Crystal; Symmetry; System; Method; Remark; Result
Ba3Ni2O6; I4/mmm; -; r²SCAN; -; "density of states within about 0.4 eV of the Fermi level 0.533 states/eV per atom; spin polarisation near the Fermi level 26.04 %; largest spin moment on one atom 0.954 μB"
Mo1 S5 Te3 W3; P3m1; point defect Nb_{W} (site 1 of 3), site fraction 1/9; r2SCAN-L; -; calculated gap between filled and empty levels 0.000 eV
Al6 Au1 Ba1; P4/mmm; point defect Sn_{Al} (5-fold site), site fraction 1/24; r2SCAN+SOC; -; density of states within about 0.4 eV of the Fermi level 0.239 states/eV per atom
Ag1 Fe1 I4; I-4; neutral point defect Va_{Ag}, 30-atom simulation cell; revM06; "not the ground state; doubtful"; calculated widest gap near the Fermi level 2.185 eV
ScHf2Cu9; C2/m; Au substituting for Cu (site 3 of 3), 1 in 27; r²SCAN; -; "lattice constant a 8.607 Å; lattice constant b 4.900 Å; lattice constant c 8.602 Å; mean distance from the doped site to its 7 nearest neighbours 2.568 Å; change in volume per atom 1.396 %"
Al2 As1 Ga2 N3; P1; neutral point defect Va_{Al} (site 2 of 4), 32-atom simulation cell; GGA-PBEsol; -; density of states within about 0.4 eV of the Fermi level 0.061 states/eV per atom
As2 Cd1 Rb2 Sr1; P-4m2; point defect In_{Cd}, site fraction 1/4; HSE; -; "calculated widest gap near the Fermi level 0.837 eV; calculated gap between filled and empty levels 0.000 eV"
Ti6TlSnC2; Fm-3m; -; MACE-MPA-0 (machine-learned potential); -; "shear modulus (Hill average) 76.78 GPa; Young's modulus (Hill average) 192.8 GPa; highest zone-centre vibration of the computed cell 504.6 cm⁻¹; energy of mixing from Ti3SnC and Ti3TlC in the Pm-3m structure -9.338 meV/atom; Poisson's ratio (Hill average) 0.256; longitudinal speed of sound in a polycrystal 5.779 km/s"
AgIn5S4Se4; P-42m; As substituting for Se, 1 in 8; GGA-PBEsol; doubtful: the k-mesh, or the interpolation on it, may be too coarse; "net spin moment of the cell 0.319 μB; largest spin moment on one atom 0.086 μB"
Ag4 Al5 Ca2; Fmmm; point defect Zn_{Al} (site 3 of 3), site fraction 1/15; r²SCAN; -; density of states within about 0.4 eV of the Fermi level 0.301 states/eV per atom
Ag2 K1 Rb1 Te2; P-3m1; -; revPBE0; -; "calculated widest gap near the Fermi level 1.993 eV; calculated gap between filled and empty levels 1.993 eV"
Cu1 Pd3 Pt2; P4/mmm; neutral point defect N_{i}, 54-atom simulation cell; GGA-PBEsol; -; density of states within about 0.4 eV of the Fermi level 1.218 states/eV per atom